First-principles data

the gas-phase ion-pair formation e⁻ + HfFCl2 → HfFCl⁺ + Cl⁻ + e⁻ by PBE0-D3(BJ)//ωB97X-D3(BJ) (remark: not checked against measurements) → thermodynamic threshold energy at 0 K 9.18 eV
reaction PO2(OH)(g) + e⁻ → PO2⁺(g) + OH(g) + 2e⁻ by CCSD(T)//ωB97X-D3(BJ) (remark: not checked against measurements) → thermodynamic threshold energy at 0 K 15.23 eV